First-principles data

r2SCAN gives an O atom (bonded to 1 In, 2 Ga and 1 Zn; 2.63 Å from the defect) at an O vacancy (charge 0; the missing O was bonded to 2 In and 1 Ga; nearest metals In at 1.4 Å, Ga at 1.7 Å, In at 2.2 Å, Ga at 3.7 Å and Ga at 3.7 Å) in InGaZnO<sub>4</sub> in the amorphous state (remark: not checked against measurements; a learned potential made the glass; with the core hole its sign may differ) an initial-state ΔBE(O 1s) vs. the O mean in the defect-free film of 0.85 eV and an initial-state O 1s core-level shift (CLS) from the same atom's binding energy in the pristine structure of 0.30 eV.
r2SCAN predicts that an O atom (bonded to 5 In; to 4 In without the defect; 3.05 Å from the defect) at an O vacancy (charge +2; the missing O was bonded to 3 In and 1 Zn; nearest metals Zn at 2.5 Å, In at 2.6 Å, In at 2.7 Å, In at 2.7 Å and In at 3.0 Å) in amorphous In-Zn oxide (In:Zn = 5:1) (remark: not checked against measurements; a learned potential made the glass; without the cell's charged background, about 0.2 eV higher per unit of positive charge; with the core hole its sign may differ) has an initial-state ΔBE(O 1s) vs. the O mean in the defect-free film of 0.26 eV and an initial-state O 1s core-level shift (CLS) from the same atom's binding energy in the pristine structure of 0.37 eV.
r2SCAN gives an O atom (neighbours Ga at 1.82 Å (which has 4 O), Ga at 2.02 Å (4 O), In at 2.12 Å (5 O); 2.57 Å from the defect) at interstitial H (charge -1; as H on metal; nearest metals Ga at 1.6 Å, Ga at 2.4 Å, Ga at 2.7 Å, Ga at 2.8 Å and Zn at 3.4 Å) in amorphous indium gallium zinc oxide with an atomic ratio of In:Ga:Zn = 1:2:1 (remark: not checked against measurements; a learned potential made the glass; usually not the lowest form at this charge; without the cell's charged background, about 0.2 eV higher per unit of positive charge; with the core hole its sign may differ) an initial-state ΔBE(O 1s) vs. the O mean in the defect-free film of -0.08 eV and an initial-state O 1s core-level shift (CLS) from the same atom's binding energy in the pristine structure of -0.78 eV.
r2SCAN gives an O atom (bonded to 2 In and 1 Ga; 3.31 Å from the defect) at interstitial H (charge -1; as H on metal; nearest metals In at 1.9 Å, In at 2.1 Å, In at 2.9 Å, In at 3.0 Å and Zn at 3.4 Å) in amorphous indium gallium zinc oxide with an atomic ratio of In:Ga:Zn = 4:1:1 (remark: not checked against measurements; a learned potential made the glass; usually not the lowest form at this charge; without the cell's charged background, about 0.2 eV higher per unit of positive charge; with the core hole its sign may differ) an initial-state ΔBE(O 1s) vs. the O mean in the defect-free film of -0.20 eV and an initial-state O 1s core-level shift (CLS) from the same atom's binding energy in the pristine structure of -0.01 eV.
r2SCAN gives an O atom (bonded to 2 In and 2 Zn; 2.63 Å from the defect) at an O vacancy holding one H (charge -1; as H on metal; the missing O was bonded to 3 In and 1 Ga; nearest metals Ga at 1.6 Å, In at 2.2 Å, In at 2.4 Å, In at 2.5 Å and Ga at 3.4 Å) in amorphous indium gallium zinc oxide with an atomic ratio of In:Ga:Zn = 2:1:2 (remark: not checked against measurements; a learned potential made the glass; it may ionize in a larger cell; metals trap two of the electrons, and in HSE06 such forms are almost never as stable as charge +1; includes a lasting rearrangement of the glass; without the cell's charged background, about 0.2 eV higher per unit of positive charge; with the core hole its sign may differ) an initial-state ΔBE(O 1s) vs. the O mean in the defect-free film of 0.03 eV and an initial-state O 1s core-level shift (CLS) from the same atom's binding energy in the pristine structure of -0.25 eV.
r2SCAN predicts that an O atom (bonded to 2 In and 1 Ga; to 2 In and 2 Ga without the defect; 2.57 Å from the defect) at an O vacancy holding one H (charge -1; as H on metal; the missing O was bonded to 3 In and 1 Ga; nearest metals In at 2.1 Å, Ga at 2.2 Å, In at 2.5 Å, In at 2.7 Å and In at 3.7 Å) in amorphous In-Ga-O with In:Ga = 3:1 (remark: not checked against measurements; a learned potential made the glass; it may ionize in a larger cell; metals trap two of the electrons, and in HSE06 such forms are almost never as stable as charge +1; without the cell's charged background, about 0.2 eV higher per unit of positive charge; with the core hole its sign may differ) has an initial-state ΔBE(O 1s) vs. the O mean in the defect-free film of -0.17 eV and an initial-state O 1s core-level shift (CLS) from the same atom's binding energy in the pristine structure of -0.23 eV.
r2SCAN predicts that an O atom (bonded to 4 Zn; 3.13 Å from the defect) at an O vacancy holding two H (charge 0; as two H on metals; the missing O was bonded to 4 Zn; nearest metals Zn at 1.7 Å, Zn at 1.8 Å, Zn at 2.8 Å, Zn at 2.9 Å and Zn at 3.7 Å) in amorphous Ga-Zn-O with Ga:Zn = 1:5 (remark: not checked against measurements; a learned potential made the glass; with the core hole its sign may differ) has an initial-state ΔBE(O 1s) vs. the O mean in the defect-free film of -0.07 eV and an initial-state O 1s core-level shift (CLS) from the same atom's binding energy in the pristine structure of 0.13 eV.
r2SCAN predicts that an O atom (bonded to 2 In and 1 Ga; 3.78 Å from the defect) at interstitial H (charge -1; as H on metal; nearest metals In at 1.8 Å, Ga at 2.2 Å, Zn at 2.3 Å, In at 3.1 Å and In at 3.3 Å) in amorphous In-Ga-Zn oxide (In:Ga:Zn = 3:1:2) (remark: not checked against measurements; a learned potential made the glass; usually not the lowest form at this charge; without the cell's charged background, about 0.2 eV higher per unit of positive charge; with the core hole its sign may differ) has an initial-state ΔBE(O 1s) vs. the O mean in the defect-free film of -0.44 eV and an initial-state O 1s core-level shift (CLS) from the same atom's binding energy in the pristine structure of -0.15 eV.
r2SCAN gives an O atom (bonded to 3 Ga; 3.04 Å from the defect) at an O vacancy (charge +2; the missing O was bonded to 4 Ga; nearest metals Ga at 1.9 Å, Ga at 2.1 Å, Ga at 2.4 Å, Ga at 2.6 Å and Ga at 3.1 Å) in amorphous Ga2O3 (remark: not checked against measurements; a learned potential made the glass; without the cell's charged background, about 0.2 eV higher per unit of positive charge; with the core hole its sign may differ) an initial-state ΔBE(O 1s) vs. the O mean in the defect-free film of 0.07 eV and an initial-state O 1s core-level shift (CLS) from the same atom's binding energy in the pristine structure of 0.09 eV.
r2SCAN gives an O atom (bonded to 1 Ga and 3 Zn; to 1 Ga and 2 Zn without the defect; 3.31 Å from the defect) at an O vacancy (charge 0; the missing O was bonded to 1 Ga and 3 Zn; nearest metals Zn at 1.5 Å, Zn at 1.6 Å, Zn at 1.9 Å, Ga at 2.6 Å and Zn at 3.1 Å) in amorphous indium gallium zinc oxide with an atomic ratio of In:Ga:Zn = 1:3:6 (remark: not checked against measurements; a learned potential made the glass; includes a lasting rearrangement of the glass; with the core hole its sign may differ) an initial-state ΔBE(O 1s) vs. the O mean in the defect-free film of -0.20 eV and an initial-state O 1s core-level shift (CLS) from the same atom's binding energy in the pristine structure of -0.22 eV.
r2SCAN predicts that an O atom (bonded to 2 In and 2 Zn; 3.20 Å from the defect) at an O vacancy holding two H (charge 0; as two H on metals; the missing O was bonded to 3 In and 1 Zn; nearest metals In at 2.0 Å, In at 2.5 Å, Zn at 2.5 Å, In at 2.7 Å and In at 2.8 Å) in amorphous indium gallium zinc oxide with an atomic ratio of In:Ga:Zn = 5:1:3 (remark: not checked against measurements; a learned potential made the glass; includes a lasting rearrangement of the glass; with the core hole its sign may differ) has an initial-state ΔBE(O 1s) vs. the O mean in the defect-free film of -0.03 eV and an initial-state O 1s core-level shift (CLS) from the same atom's binding energy in the pristine structure of 0.28 eV.
r2SCAN gives an O atom (bonded to 1 In and 2 Zn; to 2 In and 2 Zn without the defect; 3.17 Å from the defect) at interstitial H (charge -1; as a hydroxyl; nearest metals Zn at 2.4 Å, Zn at 2.5 Å, In at 2.6 Å, In at 2.6 Å and In at 3.1 Å) in amorphous In-Ga-Zn oxide (In:Ga:Zn = 5:1:6) (remark: not checked against measurements; a learned potential made the glass; it may ionize in a larger cell; metals trap two of the electrons, and in HSE06 such forms are almost never as stable as charge +1; includes a lasting rearrangement of the glass; without the cell's charged background, about 0.2 eV higher per unit of positive charge; with the core hole its sign may differ) an initial-state ΔBE(O 1s) vs. the O mean in the defect-free film of -0.72 eV and an initial-state O 1s core-level shift (CLS) from the same atom's binding energy in the pristine structure of -0.74 eV.